Simulation summary

Q: What does mBEEF give for CdCl6Cs2Sr (space group #225) (biaxial ε∥ = +1.6%, (110) plane)?
A: The strain energy is 1.913 meV atom⁻¹ and the direction-averaged in-plane stress σip (positive for tension) is 0.668 GPa.

Task: estimate the MACE-MPA-0 (machine-learned potential) result for Al3As4In2N (space group #44).
Answer: Voigt–Reuss–Hill shear modulus 28.02 GPa, Young's modulus E in the Hill approximation 74.29 GPa, Γ-point frequency of the computational cell's topmost phonon branch 475.3 cm-1, ΔH_mix relative to In5NAs4 (Imm2) and Al5NAs4 (Imm2) 61.18 meV atom⁻¹, Poisson's ratio νH in the Hill approximation 0.326 and theoretical Vickers hardness (Hv, empirical model) 4.231 GPa

Task: estimate the PET-OMat-S (machine-learned potential) result for As5B2Ga2In (space group #160).
Answer: bulk elastic modulus 71 GPa

Task: estimate the DFT (PBEsol) result for Au4BrClCs6 (space group #139).
Answer: hole effective mass (harmonic mean over directions) 0.334 mₑ, Voigt–Reuss–Hill shear modulus 8.85 GPa, Young's modulus E in the Hill approximation 22.30 GPa, Γ-point frequency of the computational cell's topmost phonon branch 103.5 cm-1, ΔH_mix relative to Cs3Au2Br (P4/mmm) and Cs3Au2Cl (P4/mmm) 1.967 meV atom⁻¹ and Poisson's ratio νH in the Hill approximation 0.260

Task: estimate the DFT (PBEsol) result for BiF6Ga (space group #148) (+1% equibiaxial strain in (11-20), other strain components zero).
Answer: calculated Eg (direct) 5.002 eV

Q: What does r²SCAN+D3(BJ) give for AsF6O2P (space group #2) (remark: without LO-TO splitting)?
A: The highest optical phonon frequency at Γ is 1204 cm-1.

Task: estimate the r2SCAN meta-GGA result for AuCuIn2Te4 (space group #82).
Answer: ΔEf -0.33 eV atom⁻¹

Task: estimate the GFN1-xTB (tight binding) result for zinc-blende GaN (biaxial ε∥ = -2.4%, (001) plane).
Answer: strain energy 7.142 meV atom⁻¹ and direction-averaged in-plane stress σip (positive for tension) -3.754 GPa